Simulation summary

We ran PW91 on ZrMoSiGe [P4/mmm] (remark: doubtful: it includes the strain energy of another functional's geometry) and found that its formation energy from the elements is -0.25 eV per atom.

When Mo3TaS6Se2 [No. 156] is calculated with PBE+D3(BJ), the formation energy from the elements is -0.97 eV per atom.

We ran SevenNet-l3i5 (machine-learned potential) on Na4ZnTe2Cl2 [No. 139] and found that its formation energy from the elements is -1.08 eV per atom.

We ran PBE+D3(BJ) on In2Ga2AsP3 [No. 160] and found that its formation energy from the elements is -0.26 eV per atom.